When KPdH4 (P4/mmm) is calculated with DFT (r2SCAN), the V/N is 11.0 Å³ per atom.
When MnPt2 (Immm) is calculated with DFT-PBE, the V/N is 15.0 Å³ per atom.